formula & space group & system & theory & remark & result & observed \\
\hline
trigonal C1 Ge2 Si9 & P3m1, no. 156 & +1.6% equibiaxial strain in (0001) & GFN1-xTB (tight binding) & - & electronic density of states near the Fermi level (within about 0.4 eV) 0.171 states/eV per atom; strain energy 6.466 meV per atom; direction-averaged in-plane stress σip (positive for tension) 2.977 GPa & - \\
orthorhombic As2 Fe2 Li1 Zn1 & Pmma, no. 51 & +1% equibiaxial strain in (001) & LDA & - & electronic density of states near the Fermi level (within about 0.4 eV) 0.563 states/eV per atom & - \\
Pd2As & Cmc21 & - & SCAN & - & electronic density of states near the Fermi level (within about 0.4 eV) 0.354 states/eV per atom & - \\
La-123 (Ba₂LaCu₃O₇) & - & under an applied pressure of 7.5 GPa & PBEsol & - & electronic density of states near the Fermi level (within about 0.4 eV) 0.327 states/eV per atom & - \\
Nb3WSi8 & Immm & on the lattice of Mo3WSi8 & PBE & - & electronic density of states near the Fermi level (within about 0.4 eV) 0.274 states/eV per atom & - \\
trigonal Al2 C4 Ta5 Ti1 & P3m1, no. 156 & -0.8% [112̄0] uniaxial strain & LDA & - & electronic density of states near the Fermi level (within about 0.4 eV) 0.277 states/eV per atom; strain energy 1.062 meV per atom; uniaxial tensile stress (negative in compression) -3.264 GPa & - \\
Co3IrSi8 & Cmmm & at 4 GPa & LDA & - & electronic density of states near the Fermi level (within about 0.4 eV) 0.341 states/eV per atom & - \\
Ti5Mo2C3N4 & Cm & -1.5% biaxial strain in the (001) plane & PBE & - & electronic density of states near the Fermi level (within about 0.4 eV) 0.396 states/eV per atom & - \\
orthorhombic Cr1 Fe3 Ge8 & C222, no. 21 & - & PBEsol & - & electronic density of states near the Fermi level (within about 0.4 eV) 0.594 states/eV per atom; near-EF spin polarization -9.83 %; largest local magnetic moment (spin contribution) 1.358 Bohr magnetons & - \\
hexagonal Al5 Co2 & P6₃/mmc, no. 194 & -3% equibiaxial strain in (0001) & PBEsol & - & electronic density of states near the Fermi level (within about 0.4 eV) 0.265 states/eV per atom; strain energy 23.78 meV per atom; direction-averaged in-plane stress σip (positive for tension) -9.885 GPa & - \\
trigonal Hf1 N6 Ta1 V4 & P3m1, no. 156 & biaxially strained by -2.4% in the (101̄0) plane, cell otherwise fixed & LDA & - & electronic density of states near the Fermi level (within about 0.4 eV) 0.626 states/eV per atom; strain energy 27.92 meV per atom; direction-averaged in-plane stress σip (positive for tension) -21.69 GPa & - \\
orthorhombic Si8 Ta1 W2 Zr1 & C222, no. 21 & -3% strain along the [100] axis, no transverse cell relaxation & r²SCAN & - & electronic density of states near the Fermi level (within about 0.4 eV) 0.334 states/eV per atom & - \\
TaSi6C5Ge2 & R3m & - & r2SCAN+rVV10 & - & electronic density of states near the Fermi level (within about 0.4 eV) 0.270 states/eV per atom & - \\
MnZn3 & P4/mmm & +2.25% biaxial strain in the (100) plane & WC & - & electronic density of states near the Fermi level (within about 0.4 eV) 0.467 states/eV per atom; largest local magnetic moment (spin contribution) 2.933 Bohr magnetons & unstrained MnZn3 (α): ordered moment 2.5 μB (for Mn, neutron diffraction) \\
orthorhombic Ge1 Si3 Ta1 Ti1 & C222, no. 21 & -3% equibiaxial strain in (010) & r²SCAN & - & electronic density of states near the Fermi level (within about 0.4 eV) 0.270 states/eV per atom; strain energy 43.12 meV per atom; direction-averaged in-plane stress σip (positive for tension) -16.54 GPa & - \\
monoclinic Pt3 S1 Se7 Ti1 & Pm, no. 6 & - & LDA & - & electronic density of states near the Fermi level (within about 0.4 eV) 0.244 states/eV per atom & - \\
rhombohedral Fe3 Na3 Ni1 O8 & R3̄m, no. 166 & - & PBE & doubtful & electronic density of states near the Fermi level (within about 0.4 eV) 0.527 states/eV per atom; near-EF spin polarization -97.21 %; largest local magnetic moment (spin contribution) 1.206 Bohr magnetons & - \\
orthorhombic S6 Se2 Ta1 W3 & Imm2, no. 44 & - & PBE+D3(BJ) & doubtful & electronic density of states near the Fermi level (within about 0.4 eV) 0.231 states/eV per atom & - \\
orthorhombic Co1 Mn2 Ni1 P2 & Pmn2₁, no. 31 & +4.5% equibiaxial strain in (001) & LDA & - & electronic density of states near the Fermi level (within about 0.4 eV) 0.652 states/eV per atom; near-EF spin polarization -37.66 %; largest local magnetic moment (spin contribution) 2.416 Bohr magnetons; strain energy 47.39 meV per atom; direction-averaged in-plane stress σip (positive for tension) 14.81 GPa & - \\
orthorhombic Mo2 Nb1 Se8 W1 & Pmm2, no. 25 & +0.8% equibiaxial strain in (010) & PBE+D3(BJ) & doubtful & electronic density of states near the Fermi level (within about 0.4 eV) 0.258 states/eV per atom & - \\
orthorhombic Pb1 Te4 Zr1 & Cmc2₁, no. 36 & - & PBE+D3(BJ) & - & electronic density of states near the Fermi level (within about 0.4 eV) 0.191 states/eV per atom & - \\
cubic Ag6 As1 O8 P1 & P23, no. 195 & under an applied pressure of 16 GPa & PBE & doubtful & electronic density of states near the Fermi level (within about 0.4 eV) 0.074 states/eV per atom & - \\
monoclinic Ca3 Cd1 Cu2 O6 & P2/m, no. 10 & - & PBE+D3(BJ) & - & electronic density of states near the Fermi level (within about 0.4 eV) 0.141 states/eV per atom & - \\
orthorhombic Ag1 Cu1 O4 & Imma, no. 74 & - & LDA & - & electronic density of states near the Fermi level (within about 0.4 eV) 0.741 states/eV per atom; largest local magnetic moment (spin contribution) 0.007 Bohr magnetons & - \\
orthorhombic Al10 Ba10 In1 Sn1 & Pmm2, no. 25 & - & r2SCAN+SOC & - & electronic density of states near the Fermi level (within about 0.4 eV) 0.498 states/eV per atom & - \\
orthorhombic N2 Ti1 Zr1 & Cmmm, no. 65 & +1% equibiaxial strain in (010) & LDA & - & electronic density of states near the Fermi level (within about 0.4 eV) 0.399 states/eV per atom & - \\
monoclinic Co1 Si8 Ti7 & Pm, no. 6 & - & PBEsol & - & electronic density of states near the Fermi level (within about 0.4 eV) 0.580 states/eV per atom & - \\
trigonal Ga4 Li4 S3 Se5 & P3m1, no. 156 & - & PBE+D3(BJ) & - & electronic density of states near the Fermi level (within about 0.4 eV) 0.321 states/eV per atom & - \\
Ti8N5 & P-4m2 & +0.75% biaxial strain in the (100) plane & LDA & - & electronic density of states near the Fermi level (within about 0.4 eV) 0.571 states/eV per atom & - \\
Td-WTe₂ & - & under +1.5% shear between [010] and [100] & PBE+D3(BJ) & - & electronic density of states near the Fermi level (within about 0.4 eV) 0.290 states/eV per atom; strain energy 0.950 meV per atom; shear stress τ 0.816 GPa & - \\
hexagonal I1 P1 Ta1 & P6̄m2, no. 187 & under +1.5% shear between [112̄0] and [11̄00] & r2SCAN+D3(BJ) & - & electronic density of states near the Fermi level (within about 0.4 eV) 0.543 states/eV per atom; strain energy 0.766 meV per atom; shear stress τ 0.691 GPa & - \\
cubic Ir3 O4 & Fd3̄m, no. 227 & keeping the Co₃O₄ lattice & PBE & - & electronic density of states near the Fermi level (within about 0.4 eV) 0.410 states/eV per atom & - \\